Simulation summary

At the r2SCAN+rVV10 level, the reaction toluidine → toluidine* (which only swaps a proton with the surface; toluidine = p-toluidine) on amorphous HfO2 film surface with an areal OH density of 6.7/nm² (1.19 nm² cell) (remark: one patch of a glass that a learned potential made; other bonds change too; the step only swaps a proton, and leaves the molecule whole) shows a H–O bond length of the newly formed bond in the product of 0.96 Å and a N–Hf bond length of the newly formed bond in the product of 2.46 Å. At the r2SCAN+rVV10 level, the reaction HexSH → C6H13S* + H* (by S-H scission, opening one of the surface's Si-O bonds; HexSH = hexanethiol) on amorphous SiO2 with 4.1 OH per nm² (1.45 nm² cell) (remark: one patch of a glass that a learned potential made; the slab has a lower form) shows a H–O bond length of the newly formed bond in the product of 0.98 Å and a S–Si bond length of the newly formed bond in the product of 2.12 Å. According to r2SCAN+rVV10, the reaction MoO2Cl* + H2 → MoHOCl(OH)* on hydroxylated monoclinic ZrO2(-111), with 4.5 bridging OH per nm², carrying the product of O-H* + MoO2Cl2 → O-MoO2Cl* + HCl (1.33 nm² cell) (remark: the precursor's own reaction is doubtful) has a H–O bond length of the newly formed bond in the product of 0.96 Å and a Mo–H bond length of the newly formed bond in the product of 1.69 Å. According to r2SCAN+rVV10, the reaction EtOH → OEt* + H* (by O-H scission; EtOH = ethanol) on wurtzite-type CoO(0001) surface with a bridging OH coverage of 5.7 nm⁻² (model of the native oxide of Co) (1.40 nm² cell) has a H–O bond length of the newly formed bond in the product of 1.03 Å and an O–Co bond length of the newly formed bond in the product of 1.93 Å. According to r2SCAN+rVV10, the reaction NH3 → NH2* + H* (dissociative adsorption) on clean α-Al2O3(0001) surface (1.37 nm² cell) has a length of the newly formed H-O bond in the product of 0.97 Å and a length of the newly formed N-Al bond in the product of 1.81 Å. At the r2SCAN+rVV10 level, the reaction C3H9Si* + H2 → C3H10Si + H* at a full inhibitor layer of (dimethylamino)trimethylsilane (bound by SiMe3(NMe2) + H* → SiC3H9* + C2H7N; 3.4 per nm²) on amorphous TiO2 film surface with an areal OH density of 4.1/nm² (1.46 nm² cell) (remark: one patch of a glass that a learned potential made) shows a H–O bond length of the newly formed bond in the product of 0.98 Å. At the r2SCAN+rVV10 level, the reaction O-H* + RuO4 → O-RuO3(OH)* on amorphous Ta2O5 film surface with an areal OH density of 4.7/nm² (1.27 nm² cell) (remark: one patch of a glass that a learned potential made; the slab has a lower form) shows a H–O bond length of the newly formed bond in the product of 0.97 Å and a Ru–O bond length of the newly formed bond in the product of 1.98 Å. According to r2SCAN+rVV10, the reaction C4H9S* → C4H8 + S* + H* at a full inhibitor layer of butanethiol (bound by BuSH + OH* → C4H9S* + H2O; 4.1 per nm²) on model native oxide of W: a-WO3, 4.1 OH nm⁻² (1.46 nm² cell) (remark: one patch of a glass that a learned potential made) has a H–O bond length of the newly formed bond in the product of 0.96 Å.